Formula & Space group & System & Theory & Remark & Result \\
\hline
ordered CuInSe$_{0.5}$S$_{1.5}$ & C2 & chromium incorporated on the indium sublattice & r²SCAN, against HSE06's band edges & - & donor transition level below the conduction band minimum 0.52 eV; ionisation energy of the defect's deepest level with respect to the closer band edge 0.52 eV \\
2H-CuGaO2 & P63/mmc & - & r2SCAN & - & enthalpy of formation -1.51 eV atom⁻¹ \\
Nb$_2$AuAl$_3$ & P6$_3$/mmc & (20$\bar{2}$1) surface plane & r2SCAN & - & surface energy σ 1.97 J/m2 \\
Y$_5$Re$_2$O$_{12}$ & C2/m & - & r2SCAN & the magnetic order is undecided & magnetic moment per atom 0.00 μ_B/atom \\